{"compound": "reaction Ru(dmbd)(CO)3* → Ru(dmbd)(CO)2* + CO* on Ru(10-11)", "system": "dmbd: 2,3-dimethylbutadiene", "method": "r2SCAN+rVV10//rev-vdW-DF2", "remark": "this method puts whole depositions too far uphill", "reaction energy (each species adsorbed separately) [eV]": -0.60}